Computed values

r2SCAN+rVV10 predicts that a surface O atom (bonded to Ti, and to Si of the adsorbate; accepting an H bond from O; 0.1 Å above the adsorbate-free surface's top heavy atom) beside the adsorbed product of the step O-H* + Si2Cl6 → O-Si(SiCl3)Cl2* + HCl (SiCl3 = trichlorosilyl) on hydroxylated anatase TiO2(001), with 4.7 terminal OH per nm² (coverage 0.78 per nm²) (remark: the real surface's full reconstruction is left out; the product may have lower forms) has an O–Ti bond length of 1.87 angstrom, an O(surface)-Si(adsorbate) bond distance of 1.62 angstrom and a H-to-acceptor distance in the hydrogen bond received from oxygen of 1.69 angstrom.